Mn-doped InGaZnO₄ (R3m, 11.1% of Ga sites substituted, 1.4×10²¹ cm⁻³), crystal with Ga and Zn in separate layers, periodic array of neutral dopants, at the undoped r2SCAN lattice, no spin-orbit coupling by r2SCAN (remark: not checked against measurements; the valence band edge is ill-defined) -> first moment of the majority-spin Mn d-derived conduction-band level, measured from the VBM 2.43 eV, minimum energy of the spin-majority Mn d level in the CB, measured from the valence band maximum 2.31 eV, top of the Mn d level in the majority-spin channel of the conduction band above the valence band maximum 2.46 eV, percent occupancy of the majority-spin Mn d resonant level in the conduction band 0.0 %, share on Mn of the majority-spin Mn d level in the conduction band 60 %